| Crystal | Symmetry | System | Method | Remark | Work function [eV] |
|---|---|---|---|---|---|
| Ni5Fe4Mn(110) | P4/m, #83 | 3.9 Å thick | DFT-PBEsol | - | 4.33 |
| RuPt5 | P4/mmm | (101) surface, 8.0 Å film | DFT-HSE06 | - | 5.36 |
| CaInF6 | - | (001) film, about 13 Å thick | DFT-PBEsol | - | 9.62 |
| Y3C2 | - | (11-20)-oriented slab, ~7 Å thick | HISS+SOC | doubtful: this k-mesh is coarse for a metal | 2.40 |
| Cu2NiPd(10-10) | R-3m, #166 | 6.7 Å thick | DFT-HSE06 | doubtful | 4.58 |
| GaRh2V(110) | P4/mmm, #123 | 7.9 Å thick | DFT-PBEsol | - | 4.74 |
| AuTaHf2(110) | P4/mmm, #123 | 4.7 Å thick | DFT-HSE06 | - | 4.09 |
| Sn2InNi2(100) | Pmmn, #59 | 8.8 Å thick | TM | - | 4.40 |